At the r2SCAN level, an O atom (bonded to 2 In and 1 Ga; to 2 In, 1 Ga and 1 Zn without the defect; 2.57 Å from the defect) at an O vacancy (charge 0; the missing O was bonded to 2 In, 1 Ga and 1 Zn; nearest metals Ga at 1.6 Å, Zn at 1.7 Å, In at 2.5 Å, In at 3.2 Å and Ga at 3.8 Å) in a-InGaZnO₄ (low density, 5.24 g/cc) (remark: not checked against measurements; a learned potential made the glass; with the core hole its sign may differ) shows an initial-state O 1s core-level binding energy shift relative to the O average in the defect-free film of 0.29 eV and a ΔE_B(O 1s, initial state) with respect to the same site in the defect-free cell of 0.03 eV.
According to r2SCAN-D4//ωB97X-D3(BJ), the gas-phase ion-pair formation e⁻ + GaMeF2 → GaF2⁻ + CH3⁺ + e⁻ (remark: not checked against measurements) has a 0 K thermochemical limit for the reaction of 10.46 eV.
According to ωB97M-V/C-PCM//B3LYP-D4 with no outer waters and a literature proton hydration energy, the aqueous-phase deprotonation [Ti(OH)(H₂O)₅]³⁺ → [TiO(H₂O)₅]²⁺ + H⁺ (remark: the same calculation in ωB97M-V/SMD missed its lab check) has a dissociation constant (pKa, 25 °C) of -25.3.
According to ωB97M-V//ωB97X-D3(BJ), the gas-phase dissociation Sn(SMe)4 → Sn(SMe)3 + SMe (remark: not checked against measurements) has a BDE(0 K) of 2.81 eV.
At the scalar-relativistic r2SCAN level, the Co + Se system (two neutral atoms in free space) (most stable electronic state found, plus sign indicates excess positive charge on the Se side) shows an electric dipole moment at an internuclear distance of 2 Å of -3.78 D.
At the r2SCAN+rVV10 level, Sc/Ta co-substituted ZrO₂ (monoclinic, P21/c) with cation fractions of 3.12% and 3.12%, respectively (no applied stress, one SQS realization with cell contents Zr₃₀ScTaO₆₄) shows a Bader charge of Sc (average) of 2.13 e, a Bader charge of Zr (average) of 2.68 e, a Bader charge of Ta (average) of 3.03 e and a Bader charge of O (average) of -1.34 e.
According to a mean-field microkinetic model on RPBE//rev-vdW-DF2 (worse than guessing on published processes), thermal ALD of CuAl2 on Al-terminated θ-CuAl2(001) from Cu(dmap)2, then Al(C2H5)3 (doses: 10 Pa for 2 s then 100 Pa for 10 s, with 5 s purges, dmap: 1-dimethylamino-2-propoxide) (remark: this model missed its lab check; the precursor already loosens a ligand as it lands; the model has no sink for the precursor's carbon, so any that stays limits growth; saturation is unsure, as dense layers rebuild the surface; no growth of CuAl2, with solid Al2O3 favoured; that may be false, as this functional puts deposition too far uphill) has a net areal density of Al atoms added per cycle at 100 °C of 0.00 atoms/nm², a net areal density of Cu atoms added per cycle at 100 °C of 0.00 atoms/nm², a net areal density of Al atoms added per cycle at 200 °C of 0.00 atoms/nm² and a net areal density of Cu atoms added per cycle at 200 °C of 0.00 atoms/nm².
At the r2SCAN+rVV10 level, the band of the As-H stretch of AsH2 bonded to Si (the lower in wavenumber of 2 such; one mode per cell) at the reacting site after the step AsH3(g) → AsH2* + H* (at neighbouring atoms of two dimers in one row (bare Si and bare Ge)) on clean Si(001)-(2×1) surface (slab model with a cell area of 2.4 nm²) (remark: the product may have lower forms) shows a harmonic wavenumber of 2117 cm⁻¹, a band position with Morse anharmonic correction of 2033 cm⁻¹ and a harmonic freq. (deuterated, H → D) of 1507 cm⁻¹.
According to r2SCAN+rVV10, HBr adsorbed on amorphous SiO2 with 4.1 Si-CH3 per nm² (coverage 0.69 per nm², intact) (remark: not checked against measurements; one small patch, and a learned potential made the glass) has an energy of adsorption, negative when adsorption is favorable of -0.37 eV.
According to PBEsol on r2SCAN+rVV10 geometries, a t-ZrO₂ (001) slab in vacuum (P42/nmc, 6 cation layers) (orientation referred to a 3.6 Å × 3.6 Å × 5.2 Å cell, in-plane strain ε_xx = ε_yy = -1.5%, uncovered faces) (remark: not checked against measurements) has a specific surface energy (mean of both faces, relative to the equally strained crystal) of 1.33 J/m^2, an E − E_bulk(monoclinic P21/c, unstrained) of 443.9 meV per cation, an excess energy of the equally strained parent bulk over the zero-strain bulk monoclinic polymorph (P21/c) of 96.3 meV per cation and a vacuum-level difference ΔE_vac between the two sides (absolute value) of 0.00 eV.
According to ωB97X-D3(BJ), the transition state for the gas-phase silylation reaction ZrF₄ + Si₂H₆ → Zr(SiH₃)F₃ + SiH₃F (via the spin-singlet route) has a d(Zr–F) of the breaking bond of 2.25 angstrom, a Mayer bond order (MBO) of the Zr–F bond being broken of 0.27, a breaking-bond distance r(Si–Si) of 2.68 angstrom, a Mayer bond order of the breaking Si-Si bond of 0.52, a d(Zr–Si) of the forming bond of 2.77 angstrom and a Mayer bond order (MBO) of the Zr–Si bond being formed of 0.53.
At the HSE06 level, Mg₂Hg in Pnma (r2SCAN-relaxed structure, b < a < c) shows a Sharvin conductance per unit area through the (001) plane of 0.586 ×10¹⁵ S/m², a Sharvin conductance per unit area through the (100) plane of 0.584 ×10¹⁵ S/m², a Sharvin conductance per unit area through the (010) plane of 0.557 ×10¹⁵ S/m², a Sharvin conductance per unit area through the (110) plane of 0.611 ×10¹⁵ S/m², a Sharvin conductance per unit area through the (101) plane of 0.583 ×10¹⁵ S/m² and a Sharvin conductance per unit area through the (011) plane of 0.586 ×10¹⁵ S/m².